DFT results

formula	symmetry	functional	CIELAB lightness L*	a* coordinate in CIELAB color space	CIELAB b*	C*
V₃Cr₂Ni	P4/mmm, tetragonal	r2SCAN	79	2	-5	5